Calculated properties

Calculations on GeAsP (No. 5) with r2SCAN+rVV10 and r2SCAN yield a vibrational frequency with the highest IR intensity of 346 1/cm, an intensity of the strongest infrared line of 63.0 km/mol, a total integrated IR intensity of 239 km/mol and a frequency of the highest polar LO mode of 384 1/cm.
Calculations on InAl(BO₃)₂ (No. 148) with DFT (r2SCAN) yield a vibrational frequency with the highest IR intensity of 1255 1/cm, an intensity of the strongest infrared line of 4862 km/mol, a total integrated IR intensity of 8625 km/mol and a frequency of the highest polar LO mode of 1421 1/cm.
Calculations on Ba2TiGe2O8 (P4bm) with DFT (r2SCAN) yield a vibrational frequency with the highest IR intensity of 743 1/cm, an intensity of the strongest infrared line of 1849 km/mol, a total integrated IR intensity of 8787 km/mol and a frequency of the highest polar LO mode of 935 1/cm.
With r2SCAN+U and HSE06, we obtain for SmMn(SeO₃)₂Cl (No. 2) a vibrational frequency with the highest IR intensity of 696 1/cm, an intensity of the strongest infrared line of 1319 km/mol, a total integrated IR intensity of 5478 km/mol and a frequency of the highest polar LO mode of 842 1/cm.
Calculations on CsAuSe (No. 63) with r2SCAN+rVV10 and r2SCAN yield a vibrational frequency with the highest IR intensity of 225 1/cm, an intensity of the strongest infrared line of 49.6 km/mol, a total integrated IR intensity of 139 km/mol and a frequency of the highest polar LO mode of 240 1/cm.
Calculations on SrMg₂BiSb (No. 156) with r2SCAN+rVV10 and r2SCAN yield a vibrational frequency with the highest IR intensity of 210 1/cm, an intensity of the strongest infrared line of 707 km/mol, a total integrated IR intensity of 1260 km/mol and a frequency of the highest polar LO mode of 257 1/cm.
With r2SCAN+U and HSE06, we obtain for ZnNiO₂ (No. 166) a vibrational frequency with the highest IR intensity of 330 1/cm, an intensity of the strongest infrared line of 1495 km/mol, a total integrated IR intensity of 2425 km/mol and a frequency of the highest polar LO mode of 578 1/cm.
With DFT (r2SCAN), we obtain for CsSc(SeO₃)₂ (No. 62) a vibrational frequency with the highest IR intensity of 698 1/cm, an intensity of the strongest infrared line of 1549 km/mol, a total integrated IR intensity of 7328 km/mol and a frequency of the highest polar LO mode of 893 1/cm.
Calculations on Au₂SnF₈ (No. 2) with r2SCAN+rVV10 and r2SCAN yield a vibrational frequency with the highest IR intensity of 477 1/cm, an intensity of the strongest infrared line of 1108 km/mol, a total integrated IR intensity of 2958 km/mol and a frequency of the highest polar LO mode of 675 1/cm.
Calculations on Rb₂PtC₂ (No. 164) with DFT (r2SCAN) yield a vibrational frequency with the highest IR intensity of 550 1/cm, an intensity of the strongest infrared line of 175 km/mol, a total integrated IR intensity of 400 km/mol and a frequency of the highest polar LO mode of 554 1/cm.
With r2SCAN and HSE06, we obtain for Cu₂(AsO₄)Cl (No. 11) a vibrational frequency with the highest IR intensity of 749 1/cm, an intensity of the strongest infrared line of 816 km/mol, a total integrated IR intensity of 4196 km/mol and a frequency of the highest polar LO mode of 989 1/cm.
With r2SCAN+rVV10 and r2SCAN, we obtain for gamma′-gallium selenide a vibrational frequency with the highest IR intensity of 212 1/cm, an intensity of the strongest infrared line of 274 km/mol, a total integrated IR intensity of 294 km/mol and a frequency of the highest polar LO mode of 253 1/cm.